Within DD-r2SCAN, C on Si's site next to vanadium (V, which isn't a vacancy) on Si's site in 4H-SiC (P63mc) (in its lowest form at each charge) (remark: not checked against measurements) is found to have a relaxation volume in charge state 0 of -6.3 Å^3, a biaxial strain coefficient of the formation energy, (001) plane, tensile strain positive, charge state q = 0 of 133 meV/%, a rate of change of the formation energy with uniaxial-stress tensile strain along [100], q = 0, lowest value over orientations of 21 meV/% and a highest slope of formation energy vs. tensile strain among defect orientations, uniaxial stress along [100], charge 0 of 71 meV/%.

β-Ga₂O₃ (C2/m) with substitutional Re_Ga at a concentration of 1.6×10²¹ cm⁻³ (4.17% of Ga sites) (periodic array of neutral dopants, site beside 6 O, at the undoped r2SCAN lattice, site symmetry m, no spin-orbit coupling) was studied in TASK on r2SCAN geometries (remark: not checked against measurements), where its calculated band gap of the pristine host equals 4.058 eV.

C on O's site next to Si on Hf's site in HfO2 (Pca21) (charge +1, spin 1/2, on the O site with 4 Hf at a mean 2.18 Å, about C1 symmetry) was studied in DD-PBE0 on HSE06 geometries (remark: the electron may be partly the host's own), where its total net spin on carbon atoms equals 0.72 electrons, its total net spin on hafnium atoms equals 0.04 electrons, its total net spin on oxygen atoms equals 0.21 electrons and its total net spin on silicon atoms equals 0.02 electrons.

a free-standing (001) slab of polar orthorhombic (Pca21) Hf₀.₅Zr₀.₅O₂ with 6 cation layers (polar axis c, Hf and Zr in alternate planes, 1×2 cell, with 2 × (OH⁻ added on the positive face and H⁺ added on the negative face), doped with 2 N for O and 1 O vacancy per 53 Å² cell, dopants in the outermost cation layer at the polarization's positive face) was studied in r2SCAN+rVV10 (remark: not checked against measurements; includes a lasting rearrangement of the host), where its dopant-induced mean bond-vector change of cation layer 1 (layers counted from the polarization's positive face) equals 0.53 Å, its dopant-induced mean bond-vector change of cation layer 2 (layers counted from the polarization's positive face) equals 0.13 Å, its dopant-induced mean bond-vector change of cation layer 3 (layers counted from the polarization's positive face) equals 0.04 Å, its dopant-induced mean bond-vector change of cation layer 4 (layers counted from the polarization's positive face) equals 0.01 Å, its dopant-induced mean bond-vector change of cation layer 5 (layers counted from the polarization's positive face) equals 0.01 Å and its dopant-induced mean bond-vector change of cation layer 6 (layers counted from the polarization's positive face) equals 0.00 Å.

the gas-phase reaction Hf(CH3O)(MeCp)2(CH3) + cyclo[OSiH2OSiH2OSiH2] → Hf(OSiH2OSiH2OSiH2(cyclo[C(CH3)CHCHCHCH]))(CH3O)(MeCp)(CH3) (second reactant: a molecular model of a siloxane ring of three Si; surface modeled: silica) was studied in r2SCAN-D4//ωB97X-D3(BJ) (remark: not checked against measurements), where its molar reaction enthalpy ΔrH at T = 298 K equals 34.9 kJ mol⁻¹.

Zn2SnO4 (P4122) with Sb on 12.5% of the Sn sites (1.5×10²¹ cm⁻³) (periodic array of neutral dopants, at the undoped r2SCAN lattice, no spin-orbit coupling) was studied in LAK on r2SCAN geometries (remark: not checked against measurements), where its shift of the lowest VBM sublevel (doped − undoped) equals -0.187 eV, its weight of the lowest split VBM level in the spectral function equals 19 %, its doping-induced shift of the second-lowest sublevel of the split valence band edge equals -0.045 eV, its VBM spectral weight (second split component from the bottom) equals 46 %, its doping-induced shift of the third-lowest split valence band edge level equals 0.007 eV and its spectral weight of the third-lowest split valence-band-edge level equals 32 %.

Interstitial Re in Nb4N3 (I4/mmm) was studied in optB86b-vdW on r2SCAN geometries (remark: not checked against measurements), where its heat of solution of Re from bulk rhenium equals 7.09 eV.

Within r²SCAN, an O atom (bonded to 3 In and 1 Zn; 3.17 Å from the defect) at an O vacancy (charge 0; the missing O was bonded to 2 In, 1 Ga and 1 Zn; nearest metals Ga at 1.6 Å, In at 1.9 Å, Zn at 2.3 Å, In at 2.7 Å and Ga at 3.0 Å) in amorphous mixed oxide of indium, gallium and zinc in the atomic proportions 1:1:2 (remark: not checked against measurements; a learned potential made the glass; includes a lasting rearrangement of the glass; with the core hole its sign may differ) is found to have an O 1s binding energy shift without final-state effects, relative to the O average in the defect-free film of -0.53 eV and an initial-state O 1s core-level shift (CLS) from the same atom's binding energy in the pristine structure of -0.01 eV.

Within optB86b-vdW on r2SCAN geometries, vacancy-mediated migration of Rh in Cu (#225) (on Cu's site, paired with a vacancy of Cu) (remark: the same calculation in r2SCAN missed its lab check on differences between solutes) is found to have a diffusion activation energy at the equilibrium vacancy concentration of 2.32 eV and an extrinsic diffusion activation energy (fixed vacancy concentration) of 1.18 eV.

Within ωB97M-V/SMD//B3LYP-D4, the aqueous cleavage of the Ta-O bond of TaO(OH)2-OTaO(OH)2 (a cluster model of Ta2O5) by HF (2 further explicit waters, etchant at 1 mol/L, a path on which the metal first binds the new group) (remark: this method missed its lab check; the change with temperature is unreliable; the vibrations don't confirm a saddle; the metal has fewer neighbors than in many solids, so may react far more easily than its film; the metal may hold too few waters; ωB97M-V's barriers on metals are below measured ones; forms with a further bridge, which can be much lower, were left out) is found to have a Gibbs free energy barrier at 80 °C (largest rise from the reactants or any preceding minimum) of 67.6 kJ mol⁻¹ and a log₁₀(k_TST/s⁻¹) per bond (80 °C, [etchant] = 1 M) of 2.9.

Randomly placed S atoms on Rh sites in Rh (Fm-3m) (5.8 per 100 lattice sites, atoms at rest, averaged over directions) was studied in LDA + Kubo-Greenwood on PBEsol geometries (remark: many defects may have changed form on relaxing), where its ρ0 equals 24.6 μΩ·cm and its residual resistivity per unit defect concentration equals 4.3 μΩ cm per % of sites.

An O atom (bonded to 4 In; 2.77 Å from the defect) at an O vacancy holding one H (charge +1; as H on metal; the missing O was bonded to 3 In; nearest metals In at 2.0 Å, In at 2.5 Å, In at 3.2 Å, In at 3.3 Å and Ga at 3.5 Å) in amorphous In-Ga-Zn oxide (In:Ga:Zn = 3:2:1) was studied in r²SCAN (remark: not checked against measurements; a learned potential made the glass; without the cell's charged background, about 0.2 eV higher per unit of positive charge; with the core hole its sign may differ), where its O 1s binding energy shift without final-state effects, relative to the O average in the defect-free film equals -0.20 eV and its initial-state O 1s core-level shift (CLS) from the same atom's binding energy in the pristine structure equals 0.01 eV.

The vacancy-Zr pair (VN–ZrAl) in 2H-AlN (charge -1, spin 1/2, about Cs symmetry, nucleus: N with 4 Al at 1.87 to 1.95 Å, 3.52 Å from the atom with the most spin, mean of 2 alike) was studied in r2SCAN on HSE06 geometries (remark: the sign means little, as η is near 1), where its ¹⁴N NQCC equals 0.26 MHz.

an interfacial N dangling bond backed by three Ga, with F added, in HfO₂/GaN(0001) (1.2 Å into the GaN from interface 2, the N face, (000-1), of GaN against HfO2) was studied in HISS (remark: one site in one model; the site was built around H, so may be tight; a lower structure may be missing; the passivant doesn't stay bonded at the defect; the defect moves or rebonds away from this site; its depth differs with its charge; not checked against measurements), where its energy released on binding a free F atom with the Fermi level in the middle of the GaN band gap equals 3.16 eV and its energy cost of removing the bound F as a free atom with EF at the conduction band edge of GaN equals 5.19 eV.

Within RPBE on rescaled r2SCAN geometries, a freestanding (0001) thin film (t = 0.22 nm) of Re (#194) (1 atomic layer, 300 K, current along [11-20]) (remark: not checked against measurements; the relaxation wasn't fully converged) is found to have a width-normalized ballistic conductance at ΔEF = -0.2 eV of 9.34 G₀/nm, a width-normalized ballistic conductance at ΔEF = -0.1 eV of 9.29 G₀/nm, a width-normalized ballistic conductance at ΔEF = +0.1 eV of 9.49 G₀/nm and a width-normalized ballistic conductance at ΔEF = +0.2 eV of 9.55 G₀/nm.

the gas-phase ligand exchange TiH(N(CH3)2)2Cl + SiH4 → TiH2(N(CH3)2)2 + SiH3Cl was studied in PW6B95-D3(BJ)//ωB97X-D3(BJ) (remark: not checked against measurements; a lower saddle may exist; one step's saddle wasn't found in DFT), where its 298 K enthalpy of the transition structure for elementary step 1 of 2 on the singlet PES relative to infinitely separated reactants equals 109.4 kJ mol⁻¹.

Within r2SCAN ΔSCF on HSE06 geometries, an In atom (bonded to 5 O at 2.07 to 2.18 Å; 2.6 Å from the defect's centre; 2.4 Å into the amorphous In2O3 from the interface) at an O vacancy (charge +2; at the interface) in a stack of amorphous HfO2 on amorphous In2O3 (remark: atoms' shifts narrowly missed their lab check; one small model of the interface; includes a wider rearrangement of the stack) is found to have an indium 3d binding energy minus its average over the interior of the amorphous In₂O₃ lacking the defect of -0.11 eV.

An ordered monolayer of the carboxylic acid C7H6O2 (R-COOH → RCOO* + ½ H2, R = phenyl) on clean W(110) single-crystal surface was studied in rev-vdW-DF2 (remark: not checked against measurements; a small difference, which magnifies errors; at one density or more, a carboxylate has bent over, and binds through its carbon too; at one density or more, a ring has leant over, and binds through its carbons), where its reaction energy per additional molecule as coverage goes from 3.54 to 4.04 nm⁻² (negative if favourable) equals -2.5 eV and its reaction energy per additional molecule as coverage goes from 4.04 to 4.72 nm⁻² (negative if favourable) equals -2.3 eV.

the reactant complex of the gas-phase protolysis Ir(acac)(CO)2 + CH3CH(CH3)OH → Ir(CH3CH(CH3)O)(CO)2 + Hacac (singlet; Hacac: acetylacetone (enol), acac: acetylacetonate) was studied in PBE0-D3(BJ)//ωB97X-D3(BJ) (remark: not checked against measurements), where its H(298 K) − ΣH(free reactants, 298 K) equals -24.0 kJ mol⁻¹.

Within LAK ΔSCF on r2SCAN geometries, an O atom (neighbours In at 2.08 Å (which has 4 O), In at 2.22 Å (6 O), In at 2.25 Å (6 O), In at 2.31 Å (5 O)) in amorphous In-Zn mixed oxide with a molar In-to-Zn ratio of 2:1 (defect-free, quenched sample 8) (remark: not checked against measurements; a learned potential made the glass) is found to have an O 1s BE shift vs. mean O BE of the defect-free film of 0.18 eV.

Within r²SCAN, a Zn atom (bonded to 4 O; 3.92 Å from the defect) at an O vacancy holding two H (charge 0; as two H on metals; the missing O was bonded to 2 In and 1 Zn; nearest metals Zn at 1.8 Å, In at 1.9 Å, In at 2.4 Å, In at 3.1 Å and Zn at 3.6 Å) in amorphous In-Zn oxide (In:Zn = 1:2) (remark: such values missed their lab check; a learned potential made the glass) is found to have a ⁶⁷Zn quadrupolar coupling constant C_Q of 19.9 MHz and an asymmetry ηQ of the quadrupole coupling tensor of 0.80.

Pb-doped Ge (Fd-3m, 3.4×10²⁰ cm⁻³, 0.781 at.% substitutional Pb) (periodic array of neutral dopants, at the undoped r2SCAN lattice, no spin-orbit coupling, conduction band edge taken at L) was studied in HSE06 on r2SCAN geometries (remark: not checked against measurements), where its doped-to-undoped conduction band velocity ratio at the filling level for one electron per dopant, corrected for supercell band folding equals 1, its retained spectral weight (unfolded conduction band, at the level for 1 electron/dopant) equals 99 %, its Pb-derived fraction of the conduction band (CB) at the nominal Fermi level for one electron per impurity equals 0.5 % and its conduction-band character from the original atom on the dopant site before substitution, at the one-electron-per-dopant Fermi level equals 0.8 %.

The Zn-C pair (ZnAl–CAl) in α-Al₂O₃ (#167) (charge +3, spin 3/2, about C3 symmetry, nucleus: Al with 6 O at 1.81 to 2.03 Å, 1.93 Å from the atom with the most spin, mean of 3 alike) was studied in HSE (remark: a state with opposed spins is lower; the ground state is unsure; the isotropic part lacks core polarization), where its ²⁷Al isotropic hyperfine coupling constant equals -7.69 MHz and its axial part b of the aluminum-27 hyperfine interaction (A∥ = A_iso + 2b) equals 0.41 MHz.

CaTiO₃ perovskite with 2 Na on Ca sites and 1 oxygen vacancy per 8 f.u. (lowest arrangement found, stress-free, space group P1) was studied in r2SCAN+rVV10 (remark: not checked against measurements), where its maximum atomic displacement of O relative to its ideal position equals 0.69 Å.